Calculated properties

| formula | case | theory | remark | result |
|---|---|---|---|---|
| CH3-terminated amorphous SiO2 (4.1 Si-CH3 nm⁻²) | C atom (in a molecule with no bond to the surface; bonded to 3 H and N; one of 6 alike) of intact adsorbed ZrCp(NMe2)3, adsorbate coverage of 0.69 per nm² | PBEsol ΔSCF on r2SCAN+rVV10 geometries | its lab check passed, but had no case like this; one small patch, and a learned potential made the glass | core-level C 1s binding energy (from the vacuum level of the adsorbate-free surface, calibrated to one measured line) 289.86 eV |
| Si(100)-(2×1):H,OH with one of each on every dimer and all OH along the same edge of the row | C atom (in C6H16HfN2; bonded to 3 H and N; one of 2 alike) of the adsorbed product of the step O-H* + O-Hf(NEtMe)3* → (O)2Hf(NEtMe)2* + HNEtMe (earlier: Hf(NEtMe)4 binds at O-H and loses NEtMe as HNEtMe), adsorbate coverage of 0.85 per nm² | HSE06 ΔSCF on r2SCAN+rVV10 geometries | its lab check passed, but had no case like this; the product may have lower forms | core-level C 1s binding energy (from the vacuum level of the adsorbate-free surface, calibrated to one measured line) 290.35 eV |
| hydroxylated (-111) surface of monoclinic HfO2 with 2.3 terminal and 2.3 bridging OH groups per nm² | C atom (in C3H9HfO3; bonded to 3 H and O; one of 3 alike) of the adsorbed product of the step O-H* + Hf(OMe)4 → O-Hf(OMe)3* + MeOH, adsorbate coverage of 0.76 per nm² | PBEsol ΔSCF on r2SCAN+rVV10 geometries | its lab check passed, but had no case like this; the product may have lower forms | core-level C 1s binding energy (from the vacuum level of the adsorbate-free surface, calibrated to one measured line) 291.91 eV |
| bare Ru(0001) surface | C atom (in C5H5Co; bonded to H, 2 C and Co; one of 5 alike) of the adsorbed product of the step Co(C5H5)(CO)* → Co(C5H5)* + CO* (earlier: CoCp(CO)2 dissociates at its bond to CO), adsorbate coverage of 0.99 per nm² | PBEsol ΔSCF on r2SCAN+rVV10 geometries | its lab check passed, but had no case like this; not fully relaxed in its magnetic state; may be in another magnetic state; the product may have lower forms | core-level C 1s binding energy (from the Fermi level, calibrated to one measured line) 284.13 eV |
| hydroxylated α-Al2O3 (0001) facet with bridge-bonded OH at a surface concentration of 15.3/nm² | C atom (in C8H8O2Ru; bonded to O and Ru; one of 2 alike) of the adsorbed product of the step Ru(chd)(CO)3 → Ru(chd)(CO)2* + CO (chd = 1,3-cyclohexadiene), adsorbate coverage of 0.73 per nm² | HSE06 ΔSCF on r2SCAN+rVV10 geometries | its lab check passed, but had no case like this; the product may have lower forms | core-level C 1s binding energy (from the vacuum level of the adsorbate-free surface, calibrated to one measured line) 291.59 eV |
| bare Mo(110) surface | C atom (in C5H15N2Si; bonded to 3 H and N; C-N 1.45 Å; one of 2 alike) of reacted SiMe2(NMe2)2 (split into C5H15N2Si (on Mo) and CH3 (on Mo)), adsorbate coverage of 0.89 per nm² | PBEsol ΔSCF on r2SCAN+rVV10 geometries | its lab check passed, but had no case like this; other products may be lower | core-level C 1s binding energy (from the Fermi level, calibrated to one measured line) 285.41 eV |